DFT results

amorphous 3:1:1 indium-gallium-zinc oxide, O atom (neighbours In at 2.20 Å (which has 6 O), In at 2.22 Å (6 O), In at 2.23 Å (5 O), In at 2.28 Å (5 O); 2.51 Å from the defect) at interstitial H (charge -1; as H on metal; nearest metals In at 1.9 Å, In at 1.9 Å, Ga at 3.2 Å, Ga at 3.3 Å and Ga at 3.3 Å)
functional: DFT-r2SCAN
remark: not checked against measurements; a learned potential made the glass; usually not the lowest form at this charge; without the cell's charged background, about 0.2 eV higher per unit of positive charge; with the core hole its sign may differ
initial-state O 1s binding-energy shift (relative to its element's mean in the defect-free film): -0.19 eV
initial-state O 1s binding-energy shift (relative to the same atom without the defect): -0.59 eV

amorphous InZnO_x (In/Zn = 2/1), In atom (bonded to 4 O at 2.06 to 2.15 Å), defect-free, quenched sample 4
functional: LAK on r²SCAN geometries
remark: such values missed their lab check, which had only other elements; a learned potential made the glass
quadrupole coupling C_Q of ¹¹⁵In: 190 MHz

clean α-Al₂O₃(0001) slab, surface O atom (bonded to 2 Al, and to C of the adsorbate; 0.2 Å above the adsorbate-free surface's top heavy atom) beside intact adsorbed COS, coverage 0.73 per nm²
functional: PBEsol ΔSCF on r²SCAN+rVV10 geometries
remark: its lab check passed, but had no case like this
core-level O 1s binding energy (from the vacuum level of the adsorbate-free surface, calibrated to one measured line): 538.23 eV
core-level O 1s binding-energy shift (relative to the substrate's own line): 2.77 eV

ZnSe:N (F-43m, N_N = 3.4×10²⁰ cm⁻³, 1.56% of Se sites), periodic array of neutral dopants, at the undoped r2SCAN lattice, no spin-orbit coupling
functional: DFT-r2SCAN
remark: not checked against measurements
Fermi level below the valence band edge (undoped host with as many holes in rigid bands): 0.091 eV
density of states at the Fermi level (undoped host with as many holes in rigid bands): 5.7e+21 per eV per cm³